With HSE06 ΔSCF on r²SCAN+rVV10 geometries, we obtain for an N atom (in F4H2NW; bonded to 2 H and W) of the adsorbed product of the step O-WF5* + NH3 → O-WF4(NH2)* + HF (earlier: WF6 binds at O-H and loses F as HF) on low-cristobalite SiO2 (101) facet terminated by single silanols at 4.9/nm² (areal coverage of 0.61 per square nanometer) (remark: not checked against measurements; the product may have lower forms) a shift in N 1s core ionisation energy relative to nitrogen attached to 3 H in NH3 gas of -0.70 eV.